Simulation summary

[optB88-vdW//rev-vdW-DF2] splitting of surface-bound Si3H8 into adsorbed SiH3SiH2SiH2 and one hydrogen adatom on the silicon-terminated (110) face of Mo3Si precovered with 5.9 iodine atoms per square nanometer, 1.35 nm² cell (remark: not checked against measurements; it may split as it lands): ΔE_rxn (species adsorbed separately) = 0.56 eV
[DD-r²SCAN] beta-Ga2O3 (space group C2/m), Ir on Ga's site, on the Ga site with 6 O neighbours at a mean 2.00 Å, net spin 2 μB at charge +2 and 1 μB at charge +1: configuration coordinate displacement ΔQ for the +2/+1 transition = 1.41 amu^½ Å, maximum atomic displacement between charge states +2 and +1 = 0.09 Å
[r²SCAN] Ta2AlC (space group P63/mmc), Sc on Al's site (remark: not checked against measurements): dissolution energy of Sc with elemental bulk Sc and Al as reference states = 0.68 eV
[r²SCAN+rVV10 on r²SCAN geometries] In atom dissolved interstitially in amorphous HfO2, charge +3, Fermi level at mid-gap, mean over cells' lowest sites (remark: not checked against measurements; a learned potential made the glass; the glass settled further in some cells): solution energy referenced to bulk In = 0.23 eV, solution energy relative to an isolated In atom = -2.42 eV
[HSE06 on r²SCAN geometries] amorphous InGaZnO_x (In/Ga/Zn molar ratio 1/1/4), O atom (bonded to 2 In and 2 Zn; 2.52 Å from the defect) at interstitial H (charge -1; as H on metal; nearest metals Zn at 1.9 Å, In at 1.9 Å, Zn at 2.2 Å, Zn at 2.5 Å and Zn at 3.2 Å) (remark: such values missed their lab check; a learned potential made the glass; usually not the lowest form at this charge; includes a lasting rearrangement of the glass): ¹⁷O quadrupole coupling C_Q (eQV_zz/h) = -1.96 MHz
[PBE0-D3(BJ)/SMD//B3LYP-D4] the aqueous cleavage of the Si-H bond of Si(OH)-H on an edge of a ten-atom cage cut from silicon and capped with H, as on a (100) face (a cluster model of silicon) by HF with H3O⁺, 3 further explicit waters, etchant at 1 mol/L, its parts already together, associative path (remark: this method missed its lab check): G_rel of the reactant complex (RC) at 25 °C, with the infinitely separated reactants set to zero = 13.0 kJ/mol, Gibbs free energy of the first transition state (Si-F bond formation and H transfer) relative to the separated reactants at 25 °C = 45.7 kJ/mol, ΔG(INT) vs. separated reactants (adduct, 25 °C) = 48.7 kJ/mol, relative Gibbs free energy of transition state 2 at 25 °C (Si–H bond cleavage plus 2 H transfers, separated reactants = 0) = 70.1 kJ/mol, ΔG of the product complex vs. separated reactants (25 °C) = -63.9 kJ/mol
[r²SCAN+rVV10] lone fluorine adatom on monolayer MoTe2: shortest adatom–Te bond length at the global-minimum site = 2.07 Å, Δz from the clean surface's topmost atom, at the most stable binding site = 1.66 Å, Bader partial charge at the energetically preferred site = -0.71 e, magnitude of the Hirshfeld atomic spin population N↑ − N↓ of the adatom at the minimum-energy site = 0.13 Bohr magnetons
[RPBE//rev-vdW-DF2] H-elimination step cyclo[CCH2CH2CHCHCH2CHCH]* → cyclo[CCH2CH2CHCCH2CHCH]* + H* on an Rh(100) slab (remark: not checked against measurements): ΔE_rxn (species adsorbed separately) = -0.14 eV
[r²SCAN] fluorine interfacial diffusion at the coincidence-lattice interface of Ir(111) against Ta-terminated WC-type TaN(0001), matched at 16:13 surface cells, rotated by 13.9°, TaN strained by 2.7% and 2.7% (remark: this method missed its lab check; an idealized interface; metastable, as the host can rebuild around the defect): activation energy difference relative to bulk diffusion, along the easiest direction = 0.82 eV, Qgb − Qv + E_seg (minimum over directions, E_seg < 0 for segregation) = -3.43 eV
[rev-vdW-DF2] TiF4 on Al-terminated Al3Ti(110) with a preadsorbed C2H5 density of 5.7 × 10¹⁴ cm⁻², 1.4 nm² cell (remark: the surface itself rearranges; the layer rearranges into a higher form than its reference, and a lower one may exist; an adsorbed state may be short-lived): minimum Ti-Ti bond length between adsorbate and surface = 2.58 Å, shortest Ti-Al distance (adsorbate Ti, surface Al) = 2.78 Å, shortest F-Al distance (adsorbate F, surface Al) = 1.85 Å, longest intra-adsorbate Ti-F bond length = 1.99 Å
[ωB97M-V//ωB97X-D3(BJ)] intermediate of the gas-phase protolysis HfI4 + (CH3)2NNH2 → Hf(CH3N(CH3)NH)I3 + HI, singlet, whose only reacting bonds are the old H-N and the new Hf-N (remark: not checked against measurements): enthalpy at 298 K with respect to the infinitely separated reactants = -7.0 kJ/mol
[DD-PBE0 on HSE06 geometries] monoclinic zirconia (space group #14), nearest-neighbor Nb(Zr)–Sc(Zr) pair, charge -1, spin 1/2, about C1 symmetry, nucleus: Zr with 7 O at 2.04 to 2.29 Å, 3.41 Å from the atom with the most spin (remark: not checked against measurements): ⁹¹Zr quadrupole coupling constant CQ = -24.4 MHz
[PBE0-D3(BJ)//ωB97X-D3(BJ)] the product complex of the gas-phase ligand exchange Al(C2H5)2Cl + Zn(C2H5)2 → Al(C2H5)3 + Zn(C2H5)Cl, singlet (remark: not checked against measurements): enthalpy at 298 K with respect to the infinitely separated reactants = -69.1 kJ/mol
[rev-vdW-DF2] CHCHCH* → CHCHC* + H* on θ-CuAl2(101) (Al/Cu-terminated) (remark: this method missed its lab check; the surface itself rearranges): Ea from the adsorbed reactant = 1.23 eV
[r²SCAN] wurtzite gallium nitride, nearest-neighbor As(N)–As(N) pair, net spin 1 μB at charge +1 and 0 μB at charge 0: configuration coordinate displacement ΔQ for the +1/0 transition = 2.53 amu^½ Å, maximum atomic displacement between charge states +1 and 0 = 0.14 Å
[PBEsol ΔSCF on r²SCAN+rVV10 geometries] uncovered (110) face of molybdenum, surface Mo atom (bonded to H and 10 Mo; 0.1 Å above the adsorbate-free surface's top heavy atom) beside intact adsorbed (3-aminopropyl)triethoxysilane, coverage 0.65 per nm² (remark: its lab check passed, but had no case like this): Mo 3d5/2 BE (vs. EF, one-point calibration to experiment) = 227.68 eV, Mo 3d5/2 core-level shift with respect to the substrate line = -0.22 eV
[HSE06 ΔSCF on r²SCAN geometries] amorphous InGaZnO_x (In/Ga/Zn molar ratio 3/1/1), random atom, defect-free (remark: not checked against measurements; a learned potential made the glass): mean Ga 2p core-level binding-energy shift over 16 sites (relative to the Ga mean in the defect-free film) = -0.03 eV, Ga 2p chemical shift with respect to the average Ga 2p binding energy in the defect-free film, lowest of 16 sites = -0.36 eV, Ga 2p BE shift vs. the defect-free film's Ga mean (highest of 16 sites) = 0.51 eV, 1σ spread of the Ga 2p core-level binding-energy shift over 16 sites = 0.24 eV, Ga 2p core-level shift (CLS) averaged over the 10 sites with 4 O as bonded neighbours and referenced to the mean Ga binding energy in the defect-free film = 0.01 eV, Ga 2p core-level shift (CLS) averaged over the 6 sites with 5 O as bonded neighbours and referenced to the mean Ga binding energy in the defect-free film = -0.09 eV
[r²SCAN+rVV10] a-Y2O3, one Ar atom, at one cell's bottleneck, in a ring of 5 Y and 5 O atoms, centred 1.61 Å from the nearest atom of the undisturbed glass, closest contact Ar to O 2.66 Å (remark: a learned potential made the glass; bonds of the glass change; one of the path's saddles is unconfirmed, so the barrier may be too low; a lower path may be missing): hopping distance for the barrier crossing = 2.1 Å, maximum net displacement of a glass atom in the jump over the barrier = 1.2 Å, saddle-point energy of that single hop relative to its higher-energy endpoint (lower-precision settings) = 0.18 eV, single-hop migration barrier from the deeper site (coarser settings) = 0.44 eV
[HSE06 on r²SCAN geometries] amorphous Ga-Zn oxide (Ga:Zn = 2:1), O atom (bonded to 2 Ga and 1 Zn at 1.83 to 1.98 Å), defect-free, quenched sample 6 (remark: such values missed their lab check; a learned potential made the glass): ¹⁷O quadrupole coupling C_Q (eQV_zz/h) = 6.56 MHz
[DD-r²SCAN] wurtzite aluminum nitride, Sr(Al) defect, net spin 1 μB at charge 0 and 0 μB at charge -1 (remark: such values missed their lab check): emission bandwidth at 0 K for electron capture by a center of charge 0 = 0.52 eV, photoluminescence linewidth at 0 K for recombination of a valence-band hole with the defect in charge state -1 = 0.49 eV
[PBEsol] interstitial C at the coincidence interface of IrAl(110) with Ta-terminated WC-type TaN(0001), one solute atom per 1.14 nm², matched at 9:16 surface cells, rotated by 5.9°, TaN strained by -0.4% and -4.2% (remark: the same calculation in r2SCAN missed its lab check; an idealized interface, with no sites tried inside the TaN; the conductor would break within itself first): Rice-Wang ΔW_sep per solute, solute retained on the cleaved IrAl surface (< 0 embrittling) = 0.69 eV
[r²SCAN] cubic diamond (carbon), nearest-neighbor B(C)–O(C) pair, charge -2, C1 symmetry, atom: the defect's O, with 1 C and 1 B as neighbours: ∠C–O–B = 127 deg
[ωB97M-V/SMD//B3LYP-D4 with 12 explicit outer waters] water-solvated [Pt(CH3N5)(OH)4(H2O)] complex, octahedral, singlet, ligand bound by 1 ring N, protonated at ring N; ligand, in any protonation state: 5-aminotetrazolate: combined IAO charge of all outer-sphere H2O molecules = -0.11 e
[transition-state theory on RPBE//r²SCAN+rVV10] otherwise clean Si(001)-2×1, reaction Ga(CH3)2* → GaCH3* + CH3* (decomposition of an adsorbed fragment; the group's CH3 moves to a surface Si atom that is three or more bonds from its site, and its Ga atom bonds to a surface Si atom that is two bonds from its site) at the two atoms of one dimer (Si-Ga(CH3)2 and Si-CH3), 2.36 nm² cell (remark: r2SCAN+rVV10 missed its lab check on barriers; a state with two lone dangling bonds may have a lower, spin-polarized form; the reference surface relaxed to a lower form): log k (base 10, s⁻¹), 400 °C = 9.9, log k (base 10, s⁻¹), 600 °C = 10.4, log k (base 10, s⁻¹), 800 °C = 10.7, log k (base 10, s⁻¹), 1000 °C = 11.0